Simulation summary

crystal & space group & functional & result \\
\hline
Si3Ge5 & P-43m & DFT (LDA) & computed bandgap 0.31 eV \\
orthorhombic Cu5 Ta1 & Cmmm & WC & mean density of states in a window of roughly ±0.2 eV centred on E_F 0.607 states/eV per atom \\